formula  space group  functional  formation energy from the elements [eV/atom]
NiGe2O5  P-1  HSE  -1.64